DFT results

Q: What does r2SCAN+rVV10 give for the reaction O-[C4H12NSi]* + HfI4 → O-HfI3* + [C4H12NSi]I at a full inhibitor layer of bis(dimethylamino)dimethylsilane (bound by SiMe2(NMe2)2 + H* → SiC4H12N* + C2H7N; 2.1 per nm²), less one molecule per cell, on amorphous SiO2 surface bearing 4.1 OH groups per nm² (1.45 nm² cell) (remark: one patch of a glass that a learned potential made; the reference layer relaxed to a lower form; the slab has a lower form)?
A: The reacting Si–I bond distance at the saddle point is 3.14 Å, the reacting Hf–O bond distance at the saddle point is 2.21 Å, the reacting Si–O bond distance at the saddle point is 2.21 Å and the reacting Hf–I bond distance at the saddle point is 2.83 Å.

Q: What does r2SCAN+rVV10 give for the reaction O-[C4H12NSi]* + HfI4 → O-HfI3* + [C4H12NSi]I at a full inhibitor layer of bis(dimethylamino)dimethylsilane (bound by SiMe2(NMe2)2 + H* → SiC4H12N* + C2H7N; 1.7 per nm²) on amorphous HfO2 with 6.7 OH per nm² (1.19 nm² cell) (remark: an unconfirmed saddle; one patch of a glass that a learned potential made)?
A: The reacting Si–I bond distance at the saddle point is 2.84 Å, the reacting Hf–O bond distance at the saddle point is 1.97 Å, the reacting Si–O bond distance at the saddle point is 2.17 Å and the reacting Hf–I bond distance at the saddle point is 2.86 Å.